Simulation summary

crystal; case; theory; remark; result
gaseous AlMe2; name: dimethylaluminium; binary-encounter-Bethe (BEB) theory on G0W0 levels//ωB97X-D3(BJ); not checked against measurements; "Maxwellian electron-impact ionization rate coefficient at Te = 2 eV 7.2e-16 m³/s; Maxwellian electron-impact ionization rate coefficient at Te = 3 eV 4e-15 m³/s; Maxwellian electron-impact ionization rate coefficient at Te = 5 eV 2e-14 m³/s; Maxwellian electron-impact ionization rate coefficient at Te = 10 eV 8.7e-14 m³/s"
Re_3 on hydroxylated m-HfO2(-111) (2.3 terminal and 2.3 bridging OH groups per nm²); lowest-energy motif found, surface reactions not excluded; GGA-PBEsol; "the same calculation in r2SCAN+rVV10 missed its lab check; it reacts with the surface, and a lower structure may well be missing"; "energy per atom above the bulk-metal reference 3.44 eV; Eb = (E_slab + n E_atom − E_cluster/slab)/n 5.34 eV"